Calculated properties

GaAs (F-43m), perfect 60° dislocation, Burgers vector 1/2⟨110⟩, line along ⟨110⟩, glide plane (111), core structure: Ga core: glide set, with a 5/7 ring and a single period; As core: glide set, with a 5/7 ring and its core atoms paired along the line, dipole array with cores 20 Å apart
functional: r²SCAN
remark: not checked against measurements
most acute bond angle at the arsenic core: 73 °
max. bond angle, As dislocation core: 155 °
(ΔV/V_bulk)_min of the atomic Voronoi cells at the As core: -7.6 %
maximum change in atomic Voronoi volume relative to bulk at the As core: 14.5 %

amorphous In-Zn-O with In:Zn = 2:1, H atom (neighbours In at 1.81 Å (which has 5 O), In at 2.02 Å (5 O); nearest O at 2.40 and 2.48 Å) at an O vacancy holding two H (charge 0; as two H on metals; the missing O was bonded to 4 In; nearest metals In at 2.1 Å, In at 2.2 Å, In at 2.7 Å, In at 3.0 Å and In at 3.5 Å)
functional: r²SCAN
remark: such values missed their lab check, which had only other elements; a learned potential made the glass; the structure isn't a minimum in HSE06
C_Q (e²qQ/h) of ²H: 0.046 MHz
η (EFG): 0.43

Cu(111) (clean surface), (cyclopentadienyl)tris(dimethylamido)hafnium adsorbed on a full inhibitor layer of acetylacetone (enol) (bound by Hacac → C5H7O2* + ½ H2; 2.7 per nm²), less one molecule per cell,, lateral cell area: 1.48 nm²
functional: transition-state theory on optB88-vdW//r2SCAN+rVV10
remark: not checked against measurements; with estimated vibrations
Arrhenius parameter Ea of molecular desorption at 250 °C: 1.19 eV
log10 of the rate coefficient for molecular desorption in s⁻¹ at 150 °C: 4.9
log10 of the rate coefficient for molecular desorption in s⁻¹ at 250 °C: 7.6
log10 of the rate coefficient for molecular desorption in s⁻¹ at 350 °C: 9.4

Si-N bond breaking by H2O (aqueous, Si3N4 cluster model Si(NH2)2(OH)-NH2), extra explicit H2O: 3, medium: pure water, mechanism: associative
functional: LC-ωPBE-D3(BJ)/SMD//B3LYP-D4
remark: this method missed its lab check; the change with temperature is unreliable; ωB97M-V's Si-N barriers are far below those from measured etch rates
lg(k/s⁻¹) per bond from Eyring theory in pure H2O at 80 °C: 3.8
lg(k/s⁻¹) per bond from Eyring theory in pure H2O at 160 °C: 3.8

zircon-type hafnium orthosilicate, H in an interstitial position (H_i), spin-polarized, total moment 0 μB at charge state +1 and 1 μB at charge state 0
functional: r²SCAN
remark: one charge is never the lowest (negative U)
total mass-weighted distortion ΔQ (+1/0): 3.54 amu^½ Å
largest atom displacement on changing charge state, +1/0: 0.78 angstrom

rock-salt yttrium monosulphide
functional: r2SCAN + Boltzmann transport with electron-phonon scattering
remark: this method missed its lab check on Hall coefficients for a constant mean free path
ordinary low-field Hall coefficient RH at 295 K (negative for electrons): -2.40 ×10⁻¹⁰ m³/C
Hall mobility limited by electron-phonon scattering at T = 295 K: 10 cm²/(V s)

5-layer stack of WS2 in AbA BcB CaC AbA BaB stacking, stacking listed bottom to top, anions in uppercase
functional: HSE06-D3(BJ) on r2SCAN+rVV10 geometries
remark: not checked against measurements
ΔV (top vacuum − bottom vacuum): -148.0 mV
out-of-plane polarization P_2D (positive upward): -1.310 pC/m

nickel vacancy on the Al/Ni-terminated (110) face of NiAl in the CsCl structure, ideal truncation of the bulk crystal
functional: RPBE + transition-state theory with r2SCAN vibrations
remark: the same calculation in r2SCAN missed its lab check on pure metals' adatoms
log₁₀(D⊥ / cm² s⁻¹) of the defect at 300 °C, perpendicular to [001]: -15.7
log10(δD_s / cm³ s⁻¹) at 100 °C across [001], stoichiometric crystal: -40.7
log10(δD_s / cm³ s⁻¹) at 300 °C across [001], stoichiometric crystal: -29.8
log10(δD_s / cm³ s⁻¹) at 400 °C across [001], stoichiometric crystal: -26.8

gas-phase dissociation BF3(PMe3) → BF2(PMe3) + F
functional: ωB97M-V//ωB97X-D3(BJ)
remark: not checked against measurements
ΔE_diss(0 K): 6.98 eV

an isolated pair of neutral Nb and La atoms, lowest electronic state found, spin-unrestricted
functional: scalar-relativistic MP2
remark: less sure, as one determinant describes the pair poorly; unlike r2SCAN's
net number of unpaired electrons at 2.2 Å: 0.00

amorphous In-Ga-Zn-O (In:Ga:Zn = 4:2:3), In atom (bonded to 5 O and 1 H; to 6 O without the defect; 1.91 Å from the defect) at interstitial H (charge -1; as H on metal; nearest metals In at 1.9 Å, In at 1.9 Å, Zn at 3.5 Å, Zn at 3.5 Å and In at 3.6 Å)
functional: r²SCAN
remark: such values missed their lab check, which had only other elements; a learned potential made the glass; usually not the lowest form at this charge; includes a lasting rearrangement of the glass
QCC C_Q for In-115: 102 MHz
η (EFG): 0.81

polar orthorhombic (Pca21) HfO2 with N on 3.12% of the anion sites and compensating vacancies on 1.56% of the O sites, relaxed lattice, Hf32O61N2 simulation cell
functional: PBEsol
mean strain-clamped static permittivity, electronic plus ionic: 22.1
static dielectric tensor component ε11 at fixed strain, with 1 along the long axis a: 20.0
b-axis static k value at fixed strain: 23.7
polar-axis (c) static dielectric constant, strain-clamped: 22.6

amorphous In-Ga-Zn-O (In:Ga:Zn = 1:2:1), Ga atom (neighbours O at 1.88, 1.91 and 1.96 Å; nearest metal Zn at 2.94 Å; 1.93 Å from the defect) with the most spin in its sphere at an O vacancy (charge +1; the missing O was bonded to 1 In, 1 Ga and 1 Zn; nearest metals Ga at 1.9 Å, Zn at 2.0 Å, In at 2.9 Å, Ga at 3.1 Å and Ga at 3.2 Å)
functional: r²SCAN
remark: not checked against measurements; a learned potential made the glass; this method's Ga and In couplings were 30 to 70% too small in two measured radicals; the isotropic part lacks core polarization; this form is never the stable one in HSE06
isotropic average Tr(A)/3 of the ⁶⁹Ga hyperfine tensor: 2287 MHz
⁶⁹Ga hyperfine tensor principal component with the smallest absolute value: 2217 MHz
⁶⁹Ga HFC tensor principal value of intermediate magnitude: 2220 MHz
gallium-69 principal hyperfine parameter A of largest magnitude: 2423 MHz

amorphous In-Ga-Zn-O (In:Ga:Zn = 3:1:2), O atom (neighbours Ga at 1.83 Å (which has 4 O), Zn at 1.86 Å (4 O), In at 2.08 Å (5 O); 3.05 Å from the defect) at an O vacancy holding one H (charge +1; as H on metal; the missing O was bonded to 2 In, 1 Ga and 1 Zn; nearest metals In at 2.0 Å, In at 2.2 Å, Ga at 2.3 Å, Zn at 2.9 Å and Ga at 3.3 Å)
functional: r²SCAN
remark: such values missed their lab check; a learned potential made the glass
¹⁷O quadrupole coupling C_Q (eQV_zz/h): 5.28 MHz
η (EFG): 0.26

O vacancy with added H and F near the a-HfO2/a-InGa3Zn2O8 interface, distance from interface 1 into the amorphous InGa3Zn2O8: 0.7 Å
functional: r²SCAN
remark: one site in one model; one charge is only metastable; the glass itself may hold the carrier; the passivant doesn't stay bonded at the defect; the same calculation in HSE06 missed its lab check
(+2/0) charge transition level above the VBM of amorphous InGa3Zn2O8: 2.21 eV

vacancy-compensated Ca-doped Pca2₁ Hf0.5Zr0.5O2, Ca on 3.12% of cation sites and vacancies on 1.56% of O sites, (001) thin film under 0% biaxial strain, one quasirandom Zr16Hf15CaO63 supercell
functional: r2SCAN+rVV10
mean Z* of Ca: 2.54 e
mean Z* of Hf: 5.22 e
mean Z* of Zr: 5.30 e
mean Z* of O: -2.63 e